PBE0-D3(BJ)//ωB97X-D3(BJ) predicts that the gas-phase dissociative electron attachment e⁻ + EtSH → CH2CH2SH⁻ (as loosely held pieces) + H (parent molecule: ethanethiol) (remark: not checked against measurements) has a thermochemical threshold energy at 0 K of 2.32 eV.
HSE06 gives a Si vacancy near the interface of SiO2 on the polar faces of 4H-SiC (6.4 Å into the 4H-SiC from interface 2, the C face, (000-1), of 4H-SiC against SiO2, at a site bonded to 4 C, Fermi level at the VBM of 4H-SiC, against Si) (remark: one site in one model; the defect moves or rebonds away from this site; not checked against measurements) a formation energy (charge +2) of 4.05 eV and a formation energy (charge +1) of 5.34 eV.